Computed values

compound & case & theory & remark & result \\
\hline
otherwise clean (001) surface of Si$_{0.25}$Ge$_{0.75}$, 2×1 reconstructed & reaction Cl* + H* → HCl(g) (recombinative desorption) at neighbouring atoms of two dimers in one row (Si-Cl and Si-H), 2.51 nm² supercell & rev-vdW-DF2//r2SCAN+rVV10 & not checked against measurements; one random arrangement of the alloy & net reaction energy to the desorbed, separated products 2.41 eV; E$_{rxn}$, adsorbed final state, no desorption 2.12 eV; desorption energy of the volatile product 0.29 eV \\
RhH(PF$_{3}$)$_{3}$* → RhH(PF$_{3}$)$_{2}$* + PF$_{3}$* step on Si-terminated RhSi(011), MnP prototype, with b < a < c & - & r2SCAN+rVV10//rev-vdW-DF2 & this method puts whole depositions too far uphill & ΔE$_{rxn}$ (species adsorbed separately) -0.60 eV \\
amorphous Al2O3 with 7.2 OH per nm² & reaction O-H* + Ru(cymene)(chd) → O-Ru(chd)(cymene·H)* (Ru(cymene)(chd) = (1,3-cyclohexadiene)(p-cymene)ruthenium), 1.11 nm² cell & ωB97M-V//r2SCAN+rVV10 & not checked against measurements; one patch of a glass that a learned potential made; the slab has a lower form & ΔE$_{rxn}$ (separated reactants → adsorbed products) -0.09 eV \\
dissociation of Al(CH$_{3}$CH(CH$_{2}$)CH$_{3}$)Br* into AlBr* and CH$_{3}$CH(CH$_{2}$)CH$_{3}$* on Al-terminated γ-TiAl(110) & - & RPBE//rev-vdW-DF2 & this method puts whole depositions too far uphill & ΔE$_{rxn}$ (species adsorbed separately) 0.24 eV \\
the reaction CCHC* → CHC* + C* on Ru(10-11) & - & r2SCAN+rVV10//rev-vdW-DF2 & not checked against measurements & ΔE$_{rxn}$ (species adsorbed separately) -0.95 eV \\
bare bixbyite Y2O3(111) & etch step HCl(g) → Cl (on 3 Y) + H (on 1 O) (HCl splitting its H-Cl bond, starting over Y and O), 1.94 nm² cell & RPBE//r2SCAN+rVV10 & not checked against measurements & relative energy of the product (separated reactants = 0) -2.68 eV \\
the reaction SiFI3* → SiI3* + F* on Si-terminated CoSi2(111) & - & r2SCAN+rVV10//rev-vdW-DF2 & not checked against measurements & ΔE$_{rxn}$ (species adsorbed separately) -0.92 eV \\
elementary step Mo(NH$_{2}$)(HF)F$_{2}$* → Mo(NH$_{2}$)F$_{2}$* + HF* on the Mo/N termination of β-Mo$_{2}$N(001) & - & rev-vdW-DF2 & this method puts whole depositions too far uphill & ΔE$_{rxn}$ (species adsorbed separately) -0.16 eV \\
a-SiOₓ (x = 1.75, Si$_{40}$O$_{70}$ model) & reaction Si-O + H2O → Si-OH + H-O of one molecule with one Si-O bond, lowest located in a site search for this bond type & PBE0-D3(BJ) on r2SCAN+rVV10 geometries & the same calculation in r2SCAN+rVV10 missed its lab check on reaction energies; the glass is a bond-switching model & energy of the product minus that of the free molecule plus the empty glass -0.62 eV \\
reaction Ti(N(CH3)2)2* → Ti(N(CH3)2)* + N(CH3)2* on Si-terminated TiSi(210) (axes b < c < a) & - & r2SCAN+rVV10//rev-vdW-DF2 & this method puts whole depositions too far uphill & ΔE$_{rxn}$ (species adsorbed separately) 0.99 eV \\
the reaction Al(CH3CH(CH2)CH3)(acac)* → Al(CH3CH(CH2)CH3)* + acac* on Al/Ir-terminated IrAl(110) & acac: acetylacetonate & RPBE//rev-vdW-DF2 & this method puts whole depositions too far uphill & ΔE$_{rxn}$ (species adsorbed separately) 0.54 eV \\
splitting of chemisorbed SiBr$_{3}$Cl into adsorbed SiBr$_{3}$ and a chlorine adatom on Si-terminated TaSi$_{2}$(10$\bar{1}$2) & - & r2SCAN+rVV10//rev-vdW-DF2 & not checked against measurements & ΔE$_{rxn}$ (species adsorbed separately) -1.21 eV \\
amorphous SiO$_{2}$ film surface with an areal OH density of 4.1/nm² & reaction O-H* + AlEt3 → O-AlEt2* + C2H6 (AlEt3 = triethylaluminium), surface cell area 1.45 nm² & HSE06-D3(BJ)//r2SCAN+rVV10 & not checked against measurements; one patch of a glass that a learned potential made; the slab has a lower form & ΔE$_{rxn}$ (separated reactants → adsorbed products) -2.98 eV; ΔE$_{r}$ for non-interacting reactants going to non-interacting products -2.71 eV; ΔE$_{des}$ (gaseous product) 0.27 eV \\
bare Cu(111) surface & reaction C2F3O2* → C2F3O* + O* at a full inhibitor layer of CF3COOH (bound by CF3COOH → C2O2F3* + ½ H2; 6.1 per nm²), surface cell area 1.48 nm² & optB88-vdW//r2SCAN+rVV10 & r2SCAN+rVV10 missed its lab check on layers' densities and losses; other bonds change too; the products may lie far above their lowest places & reaction energy before product desorption 1.96 eV \\
reaction Al(N(CH3)2)(CH3)2* → Al(N(CH3)2)(CH3)* + CH3* on Mo(321) & - & RPBE//rev-vdW-DF2 & this method puts whole depositions too far uphill & ΔE$_{rxn}$ (species adsorbed separately) -0.67 eV \\
dissociation of adsorbed SiCl$_{2}$OH into SiClOH* and Cl* on Si-terminated t-MoSi$_{2}$(112) (tetragonal) & - & optB88-vdW//rev-vdW-DF2 & not checked against measurements & ΔE$_{rxn}$ (species adsorbed separately) -0.27 eV \\
amorphous MoO$_{3}$ with 4.1 OH/nm² (model of the native oxide on Mo) & reaction Hf(NMe2)4 → Hf(NMe2)3* + NMe2* (Hf(NMe2)4 = tetrakis(dimethylamido)hafnium) at a full inhibitor layer of (dimethylamino)trimethylsilane (bound by SiMe3(NMe2) + H* → SiC3H9* + C2H7N; 2.7 per nm²), surface cell area 1.46 nm² & optB88-vdW//r2SCAN+rVV10 & not checked against measurements; a surface atom is drawn up, over an unknown barrier; one patch of a glass that a learned potential made & ΔE$_{rxn}$ (separated reactants → adsorbed products) -0.78 eV \\
splitting of chemisorbed AlH(CH$_{3}$)$_{2}$Cl into adsorbed Al(CH$_{3}$)$_{2}$Cl and a hydrogen adatom on Al-terminated Al$_{3}$Ta(110) & - & r2SCAN+rVV10//rev-vdW-DF2 & this method puts whole depositions too far uphill & ΔE$_{rxn}$ (species adsorbed separately) -0.07 eV \\
wurtzite-phase ZnO(0001) ALD starting surface with 5.6 bridging hydroxyls (OH) per nm² & reaction O-H* + O-GaEt2* → (O)2GaEt* + C2H6 (later ligand exchange; following O-H* + GaEt3 → O-GaEt2* + C2H6; the grafted Ga is bonded to one O and one OH of the surface), 1.08 nm² supercell & RPBE//r2SCAN+rVV10 & not checked against measurements; may be largely strain; the polar slab has an unscreened field & net reaction energy to the desorbed, separated products -0.05 eV; E$_{rxn}$, adsorbed final state, no desorption 0.19 eV; desorption energy of the volatile product -0.23 eV \\
the reaction CH2CHCO* + O* → CHCHCO* + OH* on Rh(111) & - & r2SCAN+rVV10//rev-vdW-DF2 & not checked against measurements; the slab's lower magnetic state isn't used & ΔE$_{rxn}$ (species adsorbed separately) 0.15 eV \\
the reaction SiF* → F* + Si* on Si-terminated NbSi2(10-12) & - & r2SCAN+rVV10//rev-vdW-DF2 & not checked against measurements & ΔE$_{rxn}$ (species adsorbed separately) 0.28 eV \\
reaction Ti(NH2)(Cp)* → TiCp(NH)* + H* on N/Ti-terminated TiN(100) & - & RPBE//rev-vdW-DF2 & this method puts whole depositions too far uphill & ΔE$_{rxn}$ (species adsorbed separately) 0.46 eV \\
HCO(a) → CH(a) + O(a) on the Pt(111) facet & - & rev-vdW-DF2 & not checked against measurements & ΔE$_{rxn}$ (species adsorbed separately) 0.27 eV \\
surface step cyclo[CH(SiH)CHCHCHCH]* → (Cp)* + SiH* on the Si-terminated C54-TiSi$_{2}$(111) surface & - & RPBE//rev-vdW-DF2 & not checked against measurements; the surface itself rearranges & ΔE$_{rxn}$ (species adsorbed separately) 0.07 eV \\
the reaction ScCl* → Sc* + Cl* on Al/Sc-terminated Al3Sc(111) & - & optB88-vdW//rev-vdW-DF2 & this method puts whole depositions too far uphill & ΔE$_{rxn}$ (species adsorbed separately) 1.01 eV \\
native oxide of tungsten, modeled as amorphous WO$_{3}$ with 4.1 OH per nm² & reaction O-H* + MoCl5 → O-MoCl4* + HCl at a full inhibitor layer of butanethiol (bound by BuSH + OH* → C4H9S* + H2O; 4.1 per nm²), less one molecule per cell,, surface cell area 1.46 nm² & rev-vdW-DF2//r2SCAN+rVV10 & not checked against measurements; a structure isn't fully relaxed; one patch of a glass that a learned potential made & ΔE$_{r}$ for non-interacting reactants going to non-interacting products 0.75 eV \\
otherwise hydrogen-terminated Si(001) 2x1 surface with rebonded SB-type steps & reaction SiHCl3(g) → SiHCl2* + Cl* (dissociative adsorption) at the two atoms of the upper terrace's last dimer (bare Si and bare Si), 4.73 nm² supercell & HSE06-D3(BJ)//r2SCAN+rVV10 with a ωB97M-V cluster correction & not checked against measurements; a bare dimer is flat rather than buckled in some state & product energy referenced to the separated reactants -2.49 eV \\
amorphous HfO$_{2}$ film surface with an areal OH density of 6.7/nm² & reaction [C6H6N]* + Hf(OtBu)4 → OtBu* + [C6H6N]Hf(OtBu)3 (Hf(OtBu)4 = tetrakis(tert-butoxo)hafnium) at a full inhibitor layer of aniline (bound by aniline + OH* → C6H6N* + H2O; 4.2 per nm²), less one molecule per cell,, surface cell area 1.19 nm² & rev-vdW-DF2//r2SCAN+rVV10 & not checked against measurements; one patch of a glass that a learned potential made & ΔE$_{rxn}$ (separated reactants → adsorbed products) 1.03 eV; ΔE$_{r}$ for non-interacting reactants going to non-interacting products 0.19 eV \\
splitting of adsorbed Ta(CH$_{3}$)(NH)Cl$_{2}$ into adsorbed Ta(CH$_{3}$)NCl$_{2}$ and one hydrogen adatom on the nitrogen-terminated (10$\bar{1}$1) plane of epsilon-phase TaN & - & optB88-vdW//rev-vdW-DF2 & this method puts whole depositions too far uphill & ΔE$_{rxn}$ (species adsorbed separately) -0.75 eV \\
splitting of chemisorbed SiBrI into adsorbed SiI and a bromine adatom on Si-terminated Mo$_{3}$Si(110) & - & r2SCAN+rVV10//rev-vdW-DF2 & not checked against measurements & ΔE$_{rxn}$ (species adsorbed separately) -0.05 eV \\
the reaction Al(CH3CH(CH2)CH3)3Br* + TiBr3* → Al(CH3CH(CH2)CH3)2Br* + Ti(CH3CH(CH2)CH3)Br3* on Al-terminated Al3Ti(110) & - & rev-vdW-DF2 & this method puts whole depositions too far uphill; the program warned about an electronic state & ΔE$_{rxn}$ (species adsorbed separately) -0.44 eV \\
reaction Hf(N(CH3)2)3(NH2)* → Hf(N(CH3)2)3* + NH2* on Hf/N-terminated HfN(100) & - & RPBE//rev-vdW-DF2 & this method puts whole depositions too far uphill; the program warned about an electronic state & ΔE$_{rxn}$ (species adsorbed separately) 0.64 eV \\